Computed values

TaN (space group P6̄m2, no. 187), free-standing 1.3 nm thick (0001) film, 9 atomic layers, Ta-terminated on both sides, ordered N adlayer of 6.7 atoms/nm² on the top surface
functional: PBEsol on rescaled r2SCAN geometries
remark: not checked against measurements
adsorption energy per N atom relative to ½ N₂ (negative = bound, no ZPE): -2.52 eV